First-principles data

HSE06 + spin-orbit coupling predicts that PtSi3As2 [P1] has an intrinsic electrical conductivity divided by the relaxation time at 600 K of 0.0036 ×10¹⁸ per Ω m s and an intrinsic electrical conductivity divided by the relaxation time at 900 K of 0.094 ×10¹⁸ per Ω m s.
r2SCAN meta-GGA gives AgZn2GaO4 [I-42m] an electron Fröhlich coupling constant of 0.677, an electron polaron stabilization energy of 41 meV, an electron polaron mass of 0.21 m_e, a hole–LO-phonon Fröhlich coupling α_h of 2.95, a binding energy of the hole polaron of 182 meV and a polaron-renormalized hole effective mass of 6.3 m_e.
r2SCAN+rVV10 gives KTlCl4 [I41/a] an average on-site IFC (K) of 32 N/m, an average on-site IFC (Tl) of 162 N/m and an average on-site IFC (Cl) of 63 N/m.
r2SCAN+rVV10 gives antiperovskite Sr3SbN a dω/dP of the highest-frequency phonon of 7.5 cm-1/GPa, a −d ln ω_max/d ln V of 1.53, a lowest mode Grüneisen constant from 50 cm-1 upwards of 0.3 and an elastic bulk modulus of 52 GPa.